Computed values

Calculations on B-site Cu in boron nitride (space group No. 216) (total spin moment of 1 μB in the -1 charge state and 0 μB in the -2 charge state) with HISS yield a mass-weighted lattice relaxation ΔQ between the -1 and -2 charge states of 0.45 amu^½ Å and a largest atomic displacement between the -1 and -2 charge states of 0.06 Å.
With r2SCAN+rVV10//rev-vdW-DF2, we obtain for the reaction Al(CH3)3* → Al(CH3)2* + CH3* on Al/Ni-terminated NiAl(110) precovered with 3.2 CH2CHCH2 per nm² (A = 0.94 nm²) (remark: the same calculation in rev-vdW-DF2 missed its lab check on clean surfaces' barriers; the saddle has no imaginary mode on a rigid slab) a reverse reaction barrier with respect to separately adsorbed products of 0.54 eV.
Calculations on the SiHCl2 adsorbate on the Si termination of NiSi2(111) with an existing CH2CHCH2 adlayer (5.2 CH2CHCH2 nm⁻²) (A = 1.15 nm²) with RPBE//rev-vdW-DF2 (remark: the same calculation in rev-vdW-DF2 missed its lab check on clean surfaces; the surface itself rearranges; the layer has a lower arrangement that the search missed; the search may have missed a lower arrangement of the layer) yield a formation energy w.r.t. HCl(g) + SiH4(g) + H2(g) of 0.17 eV and a weakening of adsorption relative to the clean surface (positive if weaker) of 1.81 eV.
Calculations on (110) cleavage of titanium monoaluminide (space group No. 123) (L10-ordered, one face Al-terminated and the other Ti-terminated, cut across a 1.41 Å interplanar gap) with r2SCAN yield a bonds cut per unit area of the cleavage plane of 52.5 per nm² and a longitudinal stiffness coefficient C_nnnn along the plane normal n of 213 GPa.
With HSE06, we obtain for Y-site Ir in yttrium aluminum garnet (Y3Al5O12) a lowest stable defect charge state of -2 e.
With r2SCAN+rVV10, we obtain for the reaction N-SiH(NMe2)2* + NH2 → N-SiH(NMe2)(NMeCH2)* + NH3 (hydrogen abstraction by a radical; following N-H* + SiH(NMe2)3 → N-SiH(NMe2)2* + HNMe2; the grafted Si is bonded to one NH of the surface) on (0001) face of β-Si3N4 bearing 6.0 NH2 and 6.0 NH per 100 Å² (simulation cell of area 1.50 nm²) (remark: charges from the smooth valence density) a Bader partial charge q of the C reaction center in the transition state of 0.33 e, a Bader partial charge q of the H reaction center in the transition state of 0.16 e and a Bader partial charge q of the N reaction center in the transition state of -0.97 e.
Calculations on Ti-site Y in rhombohedral barium metatitanate (space group No. 160) (chemical potentials referenced to the elemental phases) with rev-vdW-DF2 with HSE06 band edges (remark: not checked against measurements) yield a formation energy (E_F = E_g/2) of 0.77 eV and a favored charge state for the Fermi level at the gap center of -1 e.
With transition-state theory with Eckart tunneling on PBE0-D3(BJ)//ωB97X-D3(BJ), we obtain for the gas-phase protolysis Ru(NH2)F4 + NH3 → Ru(NH2)2F3 + HF (remark: the same calculation in ωB97M-V missed its lab check on rates; overstated, as the saddle lies below the reactants) a log10 k at 100 °C (high-pressure limit, k in cm³ molecule⁻¹ s⁻¹) of -9.4, a log10 k at 200 °C (high-pressure limit, k in cm³ molecule⁻¹ s⁻¹) of -10.0, a log10 k at 300 °C (high-pressure limit, k in cm³ molecule⁻¹ s⁻¹) of -10.6 and a log10 k at 400 °C (high-pressure limit, k in cm³ molecule⁻¹ s⁻¹) of -11.0.